Calculations on perovskite-type LaLuO3 ((111) film at +2% biaxial strain, space group P21/c) with r2SCAN+rVV10 (remark: not checked against measurements) yield a strain energy with respect to the stress-free structure of 33.0 meV per formula unit and an average in-plane stress σ_avg (> 0 for tension) of 4.0 GPa.
Calculations on perovskite SrTiO3 with 4 Ba for Sr in 8 formula units (one quasi-random cell, (110) film clamped to the lattice of SrRuO3, space group Ama2) with r2SCAN+rVV10 (remark: not checked against measurements; functionals give different space groups; for one orientation of the dopants) yield a strain energy with respect to the stress-free structure of 11.8 meV per formula unit, an average in-plane stress σ_avg (> 0 for tension) of -3.3 GPa and a misfit strain um (biaxial, um > 0 for tension) of -1.03 %.
With DFT-LDA, we obtain for Ruddlesden-Popper-type Ba3Hf2O7 ((001) film at -2% biaxial strain, space group Ccce) (remark: not checked against measurements) a strain energy with respect to the stress-free structure of 150.4 meV per formula unit and an average in-plane stress σ_avg (> 0 for tension) of -5.9 GPa.